Calculated properties

compound & space group & system & theory & remark & result & measured \\
\hline
orthorhombic BaSi2 & - & Cu_Si (site 2 of 3), 1-in-16 replacement & DFT-HSE06 & doubtful: a missing or small moment may come from starting with too little spin, or none & theoretical maximum bandgap in the neighbourhood of the Fermi energy 0.419 eV; theoretical E_gap (HOMO-LUMO) 0.000 eV; net spin magnetic moment per cell 0.000 Bohr magnetons; largest atomic spin magnetic moment 0.000 Bohr magnetons & undoped BaSi2 (Pnma): band gap 1.3 eV \\
AcBr2I & Cmcm, orthorhombic & neutral v_Br, periodic cell with 24 atoms & SCAN & - & net spin magnetic moment per cell 1 Bohr magnetons; largest atomic spin magnetic moment 0.100 Bohr magnetons & - \\
MnRuNiGa & F-43m, cubic & - & DFT (LDA) & - & theoretical E_gap 0.00 eV & - \\
(100) NaLi2CrO4 surface & I-42m, tetragonal & 7.5 Å slab & DFT-PBEsol & - & total magnetic moment per atom 0.12 Bohr magnetons per atom & - \\
CoPdNi4 & P3m1, trigonal & - & AM05 & - & average DOS within approximately ±0.2 eV of the Fermi level 1.433 states/eV per atom; spin polarization near the Fermi level -74.88 %; largest atomic spin magnetic moment 1.689 Bohr magnetons & - \\
CdZn3S3Te & Cm, monoclinic & - & Stillinger-Weber (force field) & - & wavenumber of the lowest-lying optical phonon at the Brillouin zone centre (negative if imaginary) 76.84 1/cm & - \\
YCu4AlGa & I-4m2 & - & vdW-DF-C09 & doubtful: it includes the strain energy of another functional's geometry & energy of mixing ΔE_mix (reference states: YCu4Al2 and YCu4Ga2, both in space group I4/mmm) -6.506 meV/atom & - \\
Sc4PtAu2Zn & R-3m, rhombohedral & - & DFT-r2SCAN & - & average DOS within approximately ±0.2 eV of the Fermi level 0.586 states/eV per atom & - \\
Ga4BP4Sb & - & thin film exposing the (11-20) face, around 8 Å in thickness, indices relative to the ordered structure's axes & DFT-HSE06 & doubtful: this k-mesh is coarse for a metal & ionisation energy 5.10 eV & - \\
(11-20) NaAcPo2 surface & R-3m, rhombohedral & 9.6 Å slab & SCAN & - & ionisation energy 4.57 eV & - \\
LiAg3Cl4 & I-42m, tetragonal & - & DFT-HSE06 & - & lattice parameter a 5.914 Å; cell parameter along the c axis 11.76 Å; D_calc 3.813 g/cm3; average nearest-neighbor distance 2.472 Å; separation of the closest pair of atoms 2.385 Å & - \\
Hf3Zr7Ga3Sb3 & P-62m & - & HSEsol & - & average DOS within approximately ±0.4 eV of the Fermi level 0.434 states/eV per atom & - \\
SrPdZnGe2 & I-4m2, tetragonal & - & rVV10 & - & average DOS within approximately ±0.4 eV of the Fermi level 0.342 states/eV per atom & - \\
HfNiSi & R-3m & - & r2SCAN0+SOC & - & theoretical maximum bandgap in the neighbourhood of the Fermi energy 1.151 eV; theoretical E_gap (HOMO-LUMO) 1.151 eV & - \\
MnFeCo2 & P4/mmm & - & PET-OMat-S (machine-learned potential) & - & E_form -0.06 eV/atom & - \\
(100) Sc2SbSe surface & Pnma, orthorhombic & 10.2 Å slab & DFT-HSE06 & - & E_vac − EF 4.22 eV & - \\
Fe3Co8NiPd & Cm & - & SevenNet-0 (machine-learned potential) & - & Voigt–Reuss–Hill shear modulus 64.51 GPa; Young's modulus E in the Hill approximation 173.3 GPa; max. Γ phonon freq. (computed cell) 274.0 1/cm; energy of mixing ΔE_mix (reference states: Fe3Co8Ni2 and Fe3Co8Pd2, both in space group C2/m) 6.688 meV/atom; Hill-averaged Poisson ratio 0.343; speed of sound (longitudinal, polycrystalline) 5.465 km s⁻¹ & - \\
CaSc4Pd5 & - & thin film exposing the (110) face, ≈9-Å-thick layer with the outermost Ca substituted by Ba, indices in the ordered crystal's lattice basis & DFT-PBEsol & - & average DOS within approximately ±0.2 eV of the Fermi level 0.641 states/eV per atom & - \\
Mg3Y3PtSi2 & P-62m, hexagonal & neutral Y_Mg, periodic cell with 27 atoms & r2SCAN+D3(BJ) & - & average DOS within approximately ±0.4 eV of the Fermi level 0.335 states/eV per atom & - \\
Hf3Zr2TaN6 & P3m1, trigonal & neutral v_Hf (site 3 of 3), 48-atom supercell, referenced to the pure elements & DFT-PBEsol & - & formation energy E_f 2.88 eV & - \\
(101) rutile WO2 surface & - & 7.1 Å slab & DFT-r2SCAN & - & average DOS within approximately ±0.2 eV of the Fermi level 0.307 states/eV per atom & - \\
La3Zn2Al & P4/mmm, tetragonal & - & PET-OMat-S (machine-learned potential) & - & wavenumber of the lowest-lying optical phonon at the Brillouin zone centre (negative if imaginary) 62.11 1/cm & - \\
(10-10) Li3YAs2 surface & P-3m1, trigonal & 10.9 Å slab & r2SCAN+SOC & - & ionisation energy 4.00 eV & - \\
rhombohedral Ni3Se2 & - & - & MS1 & - & average DOS within approximately ±0.2 eV of the Fermi level 0.419 states/eV per atom & - \\